- Pt4YLaGe4 in P4mm: r²SCAN minimum Pt–Ge interatomic distance 2.42 Å, minimum Y–Ge interatomic distance 3.26 Å, minimum La–Ge interatomic distance 3.30 Å